First-principles data

compound, symmetry, method, result
gallium sesquisulfide, P6₁22, DFT-r2SCAN, Ga 4s orbital occupancy per atom 1.0; occupied Ga 4s band centre relative to the VBM -7.55 eV; Ga 4p orbital occupancy per atom 1.6; S 3p orbital occupancy per atom 4.6; occupied S 3p band centre relative to the VBM -2.67 eV
InMg₂, Pnma, DFT-r2SCAN, In 5s orbital occupancy per atom 1.6; occupied In 5s band center relative to the Fermi level -5.59 eV; In 5p orbital occupancy per atom 3.3; occupied In 5p band center relative to the Fermi level -2.66 eV
As₂BaO₆, P-31m, DFT-r2SCAN, O 2p orbital occupancy per atom 5.0; occupied O 2p band centre relative to the VBM -2.09 eV
Cu₃F₁₂P, Im-3m, DFT-r2SCAN, Cu 3d orbital occupancy per atom 8.9; occupied Cu 3d band center relative to the Fermi level -2.44 eV; P 3p orbital occupancy per atom 0.8; occupied P 3p band center relative to the Fermi level -8.33 eV; F 2p orbital occupancy per atom 5.6; occupied F 2p band center relative to the Fermi level -3.81 eV
AsBiSn₂, R-3m, r2SCAN+rVV10, Sn 5s orbital occupancy per atom 1.6; occupied Sn 5s band center relative to the Fermi level -6.79 eV; Sn 5p orbital occupancy per atom 2.2; Bi 6s orbital occupancy per atom 1.8; occupied Bi 6s band center relative to the Fermi level -10.85 eV; Bi 6p orbital occupancy per atom 3.2
C₁₂H₁₄N₂O₁₀U, P-1, r2SCAN+rVV10, N 2p orbital occupancy per atom 3.6; occupied N 2p band centre relative to the VBM -3.22 eV; H 1s orbital occupancy per atom 0.5; occupied H 1s band centre relative to the VBM -5.61 eV; U 6d orbital occupancy per atom 1.7; occupied U 6d band centre relative to the VBM -3.69 eV
AmBaCaO₆Sb, C2/c, DFT-r2SCAN, Ba 5p orbital occupancy per atom 5.9; occupied Ba 5p band centre relative to the VBM -12.56 eV; Am 6d orbital occupancy per atom 1.3; occupied Am 6d band centre relative to the VBM -4.52 eV; Am 5f orbital occupancy per atom 6.3; occupied Am 5f band centre relative to the VBM -0.79 eV
C18H14CuN8O8S2, P-1, r2SCAN+rVV10, N 2p orbital occupancy per atom 3.5; occupied N 2p band centre relative to the VBM -5.63 eV; H 1s orbital occupancy per atom 0.6; occupied H 1s band centre relative to the VBM -7.37 eV; S 3p orbital occupancy per atom 3.7; occupied S 3p band centre relative to the VBM -3.91 eV
NaCePdSe3, P21/m, r2SCAN+rVV10, Ce 5d orbital occupancy per atom 2.2; Ce 4f orbital occupancy per atom 1.0; occupied Ce 4f band center relative to the Fermi level -1.07 eV; Pd 4d orbital occupancy per atom 9.1; occupied Pd 4d band center relative to the Fermi level -2.73 eV; Se 4p orbital occupancy per atom 4.5
Al₄TaTi₅, P4/mmm, DFT-r2SCAN, Ti 3d orbital occupancy per atom 3.0; occupied Ti 3d band center relative to the Fermi level -1.50 eV; Ta 5d orbital occupancy per atom 4.2; occupied Ta 5d band center relative to the Fermi level -1.39 eV; Al 3p orbital occupancy per atom 2.4; occupied Al 3p band center relative to the Fermi level -2.97 eV
Cl₈Cs₂Sr₃, C2/m, r2SCAN+rVV10, Cs 5p orbital occupancy per atom 6.0; occupied Cs 5p band centre relative to the VBM -5.55 eV; Cl 3p orbital occupancy per atom 5.8; occupied Cl 3p band centre relative to the VBM -0.69 eV
Cu₃PdTi₈, P4/mmm, DFT-r2SCAN, Ti 3d orbital occupancy per atom 2.9; occupied Ti 3d band center relative to the Fermi level -1.43 eV; Pd 4d orbital occupancy per atom 9.3; occupied Pd 4d band center relative to the Fermi level -3.72 eV; Cu 3d orbital occupancy per atom 9.7; occupied Cu 3d band center relative to the Fermi level -3.55 eV
Hf₄Ni₂PSb, Pm, DFT-r2SCAN, Sb 5p orbital occupancy per atom 3.7; occupied Sb 5p band center relative to the Fermi level -4.10 eV; P 3p orbital occupancy per atom 3.8; occupied P 3p band center relative to the Fermi level -4.62 eV
Cl₅Na₂V, C2/m, r2SCAN+U+rVV10, V 3d orbital occupancy per atom 3.3; occupied V 3d band centre relative to the VBM -1.85 eV; Cl 3p orbital occupancy per atom 5.6; occupied Cl 3p band centre relative to the VBM -2.11 eV
Ag3Mg2SnS6, C2/m, DFT-r2SCAN, Ag 4d orbital occupancy per atom 9.8; occupied Ag 4d band center relative to the Fermi level -3.22 eV; Sn 5s orbital occupancy per atom 1.2; occupied Sn 5s band center relative to the Fermi level -8.06 eV; Sn 5p orbital occupancy per atom 2.0; S 3p orbital occupancy per atom 5.0
Cl₂O₃RbSeY, P-1, DFT-r2SCAN, Rb 4p orbital occupancy per atom 6.0; occupied Rb 4p band centre relative to the VBM -8.42 eV; Y 4d orbital occupancy per atom 1.2; occupied Y 4d band centre relative to the VBM -2.31 eV; Se 4p orbital occupancy per atom 2.1; occupied Se 4p band centre relative to the VBM -4.59 eV